Computed values

| compound | system | method | remark | height of the crossing point above the initial-state minimum in the configuration coordinate diagram, electron capture at q = +3 [eV] |
|---|---|---|---|---|
| m-hafnium dioxide | sulfur–vacancy complex (S_{O}–Va_{O}), on the O site with 3 Hf neighbours at a mean 2.08 Å and the O site with 3 Hf neighbours at a mean 2.08 Å, net spin 1 μB at charge +3 and 0 μB at charge +2, in a metastable form at charge +2 | HSE06 | it has rearranged away from the named sites; one charge is never the lowest (negative U); such barriers missed their lab check, and real ones can be far lower | 1.76 |